| Crystal | Theory | Remark | Lowest hopping diffusion barrier [eV] | Activation energy for adatom hopping in the second easiest direction [eV] | Surface exchange barrier [eV] |
|---|---|---|---|---|---|
| one Ti adatom on the Cu(110) surface biaxially compressed by 3% | RPBE | not checked against measurements; the adatom is metastable, as it's lower once it enters or rearranges the surface | 0.125 | 1.440 | 0.086 |